Calculated properties

| crystal | symmetry | theory | bulk modulus [GPa] | observed |
|---|---|---|---|---|
| LaYScAlO6 | R3 | SevenNet-l3i5 (machine-learned potential) | 154 | - |
| Al5BO | C2 | MACE-MPA-0 (machine-learned potential) | 62 | - |
| Si₈Ge₇C | F4̄3m | MACE-MPA-0 (machine-learned potential) | 68 | - |
| Cu3Au-type Au₃Pd | - | PBE | 145 | - |
| Al | Fm3̄m | EAM (force field) | 81 | bulk modulus = 75 GPa (293 K) |
| SrZrAg2Ga2 | Imm2 | MACE-MPA-0 (machine-learned potential) | 64 | - |
| Y₂SeTe₂ | Amm2 | r2SCAN | 48 | - |
| InAlGaH₉ | P3m1 | PET-MAD-S 1.6 (machine-learned potential) | 56 | - |
| Li6VBr4Cl4 | I4/mmm | PET-OMat-S (machine-learned potential) | 24 | - |
| Si6Sn3GeC2 | P3 | PET-MAD-S 1.6 (machine-learned potential) | 93 | - |
| AlAgCo | P3m1 | MACE-MPA-0 (machine-learned potential) | 110 | - |
| In₂Al₂PAs₂Sb | Cmmm | PET-OMat-S (machine-learned potential) | 65 | - |
| Ba4ZrTiSn2O12 | I4/mmm | SevenNet-l3i5 (machine-learned potential) | 148 | - |
| Ba₆SiGeO₁₀ | I4̄2m | MACE-MPA-0 (machine-learned potential) | 74 | - |
| In2Ga3AlP6 | C2 | PET-MAD-S 1.6+D3(BJ) (machine-learned potential) | 76 | - |
| InScY₂Ba₄Se₁₀ | Cm | PET-MAD-S 1.6 (machine-learned potential) | 35 | - |
| Al₃In₂As₄P | Imm2 | MACE-MPA-0 (machine-learned potential) | 69 | - |
| GaInSe₂ | R3m | PET-OMAD-S+D3(BJ) (machine-learned potential) | 36 | - |
| AlInO₃ | R3c | SevenNet-l3i5 (machine-learned potential) | 167 | - |
| PtCoSi₂ | Pmc2₁ | PET-OMat-S (machine-learned potential) | 182 | - |
| SnSi3 | Fmm2 | GFN1-xTB (tight binding) | 76 | - |
| PbSnGe₂Si₂₀ | P1 | GFN1-xTB (tight binding) | 76 | - |
| SnZrHfSe₆ | P312 | PET-OMat-S+D3(BJ) (machine-learned potential) | 38 | - |
| InAl₃Sb₃As | R3m | MACE-MPA-0 (machine-learned potential) | 51 | - |